First-principles data

1. Si32C16O48H32 model of organosilicate glass (SiCOH) in which one bridge in four is CH2, one Ar atom: transition-state theory on r²SCAN on r²SCAN+rVV10 geometries (remark: not checked against measurements; the glass is a bond-switching model; uncertain by an order of magnitude or more; a real film may be far more permeable) log10 P (P in mol m⁻¹ s⁻¹ Pa⁻¹, dilute gas, 200 °C, median of 5 cells) -22.9, log10 P (P in mol m⁻¹ s⁻¹ Pa⁻¹, dilute gas, 400 °C, median of 5 cells) -20.1
2. low-k organosilicate glass (SiCOH) with a 2:3 CH3:Si ratio (Si27C18O45H54 supercell), one Ar atom: transition-state theory on rev-vdW-DF2 on r²SCAN+rVV10 geometries (remark: not checked against measurements; the glass is a bond-switching model; uncertain by an order of magnitude or more; a real film may be far more permeable; in some cells what the saddle joins is unconfirmed, or the top is approximate, as no saddle converged) log10 P (P in mol m⁻¹ s⁻¹ Pa⁻¹, dilute gas, 25 °C, median of 5 cells) -18.3, log10 P (P in mol m⁻¹ s⁻¹ Pa⁻¹, dilute gas, 200 °C, median of 5 cells) -16.5, log10 P (P in mol m⁻¹ s⁻¹ Pa⁻¹, dilute gas, 400 °C, median of 5 cells) -15.6
3. amorphous Ta2O5, one H2O molecule, at one cell's bottleneck, in a ring of 7 Ta and 7 O atoms, centred 1.98 Å from the nearest atom of the undisturbed glass, closest contact H to O 1.80 Å: transition-state theory on r²SCAN+rVV10 (remark: not checked against measurements; a learned potential made the glass; bonds of the glass change; may hold only below about 10^-4 Pa; for the intact gas, which may also react with the glass; one of the path's saddles is unconfirmed, so the barrier may be too low; a lower path may be missing; uncertain by an order of magnitude or more; a real film may be far more permeable) log_10 of the 25 °C dilute-gas permeability through that cell, expressed in mol s⁻¹ m⁻¹ Pa⁻¹ -32.8
4. hydrogenated silicon nitride glass (SiN:H, H atomic fraction 20%) represented by Si44N62H26, one H2O molecule, at one supercell's bottleneck, ringed by 9 Si and 9 N atoms and centred 1.4 Å from the nearest atom of the empty host, with a closest H–N contact of 1.49 Å: transition-state theory on r²SCAN+rVV10 (remark: not checked against measurements; the glass is a bond-switching model; may hold only below about 10^1 Pa; for the intact gas, which may also react with the glass; uncertain by an order of magnitude or more; a real film may be far more permeable) log_10 of the 25 °C dilute-gas permeability through that cell, expressed in mol s⁻¹ m⁻¹ Pa⁻¹ -33.0
5. low-density amorphous SiO2, one HF molecule: transition-state theory on PBE0-D3(BJ) on r²SCAN+rVV10 geometries (remark: not checked against measurements; the glass is a bond-switching model; uncertain by an order of magnitude or more; a real film may be far more permeable; in some cells one of the path's saddles is unconfirmed, so the barrier may be too low, or a lower path may be missing) log10 P (P in mol m⁻¹ s⁻¹ Pa⁻¹, dilute gas, 200 °C, median of 5 cells) -12.7, log10 P (P in mol m⁻¹ s⁻¹ Pa⁻¹, dilute gas, 400 °C, median of 5 cells) -13.1, log10 P (P in mol m⁻¹ s⁻¹ Pa⁻¹, dilute gas, 900 °C, median of 5 cells) -13.3
6. non-crystalline silicon oxycarbide containing 9 atom % C but no H (simulation cell Si42C10O64), one NO molecule, bottleneck in one amorphous cell, ringed by 6 Si, 1 C and 5 O atoms, centred 1.6 Å from the closest atom of the unperturbed matrix, shortest contact d(O–O) = 2.27 Å: transition-state theory on r²SCAN+rVV10 (remark: not checked against measurements; the glass is a bond-switching model; the search can miss sites where the gas takes an electron or reacts; uncertain by an order of magnitude or more; a real film may be far more permeable) log_10 of the 25 °C dilute-gas permeability through that cell, expressed in mol s⁻¹ m⁻¹ Pa⁻¹ -51.9, log_10 of the 200 °C dilute-gas permeability through that cell, expressed in mol s⁻¹ m⁻¹ Pa⁻¹ -38.7, log_10 of the 400 °C dilute-gas permeability through that cell, expressed in mol s⁻¹ m⁻¹ Pa⁻¹ -31.9, log_10 of the 900 °C dilute-gas permeability through that cell, expressed in mol s⁻¹ m⁻¹ Pa⁻¹ -25.0
7. amorphous SiOCN (hydrogen content 11 at.%, cell composition Si40O40N18C10H14), one CO2 molecule: transition-state theory on PBE0-D3(BJ) on r²SCAN+rVV10 geometries (remark: not checked against measurements; the glass is a bond-switching model; may hold only below about 10^3 Pa; for the intact gas, which may also react with the glass; uncertain by an order of magnitude or more; a real film may be far more permeable) log10 P (P in mol m⁻¹ s⁻¹ Pa⁻¹, dilute gas, 25 °C, median of 5 cells) -28.1
8. phosphosilicate glass (PSG) with P:Si = 1:8 (Si32P4O74 model), one HCl molecule, at one supercell's bottleneck, ringed by 8 Si and 8 O atoms and centred 1.66 Å from the nearest atom of the empty host, with a closest H–O contact of 1.91 Å: transition-state theory on r²SCAN+rVV10 (remark: not checked against measurements; the glass is a bond-switching model; may hold only below about 10^5 Pa; for the intact gas, which may also react with the glass; uncertain by an order of magnitude or more; a real film may be far more permeable) log_10 of the 25 °C dilute-gas permeability through that cell, expressed in mol s⁻¹ m⁻¹ Pa⁻¹ -39.2
9. low-k organosilicate glass (SiCOH) with a 1:3 CH3:Si ratio (Si30C10O55H30 supercell), one He atom, passing through the bottleneck of one cell (ring of 9 Si and 9 O), centred 2.13 Å from the nearest atom of the undeformed glass, tightest contact He to H at 2.21 Å: transition-state theory on r²SCAN+rVV10 (remark: not checked against measurements; the glass is a bond-switching model; the top is approximate, as no saddle converged; uncertain by an order of magnitude or more; a real film may be far more permeable) log_10 of the 25 °C dilute-gas permeability through that cell, expressed in mol s⁻¹ m⁻¹ Pa⁻¹ -14.2, log_10 of the 200 °C dilute-gas permeability through that cell, expressed in mol s⁻¹ m⁻¹ Pa⁻¹ -13.8, log_10 of the 400 °C dilute-gas permeability through that cell, expressed in mol s⁻¹ m⁻¹ Pa⁻¹ -13.5
10. amorphous Si36F8O68 representing fluorosilicate glass (SiOF) with 7 at.% F, one Kr atom, at one supercell's bottleneck, ringed by 11 Si and 11 O atoms and centred 2.11 Å from the nearest atom of the empty host, with a closest Kr–O contact of 2.88 Å: transition-state theory on r²SCAN+rVV10 (remark: not checked against measurements; the glass is a bond-switching model; may hold only below about 10^5 Pa; uncertain by an order of magnitude or more; a real film may be far more permeable) log_10 of the 25 °C dilute-gas permeability through that cell, expressed in mol s⁻¹ m⁻¹ Pa⁻¹ -30.1
11. hydrogenated amorphous carbon (a-C:H) with 36% H (modelled as C96H54), one HCl molecule: transition-state theory on r²SCAN on r²SCAN+rVV10 geometries (remark: not checked against measurements; the glass is a bond-switching model; for the intact gas, which may also react with the glass; uncertain by an order of magnitude or more; a real film may be far more permeable; in some cells a lower path may be missing) log10 P (P in mol m⁻¹ s⁻¹ Pa⁻¹, dilute gas, 200 °C, median of 5 cells) -42.8, log10 P (P in mol m⁻¹ s⁻¹ Pa⁻¹, dilute gas, 400 °C, median of 5 cells) -34.5
12. amorphous Al2O3, one H2 molecule, at one cell's bottleneck, in a ring of 4 Al and 4 O atoms, centred 1.73 Å from the nearest atom of the undisturbed glass, closest contact H to Al 1.83 Å: transition-state theory on r²SCAN+rVV10 (remark: not checked against measurements; a learned potential made the glass; uncertain by an order of magnitude or more; a real film may be far more permeable) log_10 of the 25 °C dilute-gas permeability through that cell, expressed in mol s⁻¹ m⁻¹ Pa⁻¹ -55.3, log_10 of the 200 °C dilute-gas permeability through that cell, expressed in mol s⁻¹ m⁻¹ Pa⁻¹ -39.8, log_10 of the 400 °C dilute-gas permeability through that cell, expressed in mol s⁻¹ m⁻¹ Pa⁻¹ -32.1